Calculated properties

With r2SCAN+rVV10, we obtain for TiH2(101) (I4/mmm)/Cu(111) (Fm-3m), coincidence cell 2 an ideal work of separation of 2.38 J/m2, a smallest cross-interface atomic separation of 1.71 Å and a junction contact potential of -0.891 eV.